First-principles data

| Crystal | Space group | System | Theory | Mean distance to the closest neighbouring atom [Å] | Average of the 4 shortest interatomic distances from the Bi site [Å] |
|---|---|---|---|---|---|
| InBi | P42/mnm | same cell size and shape as InSb | DFT-PBEsol | 2.808 | 2.833 |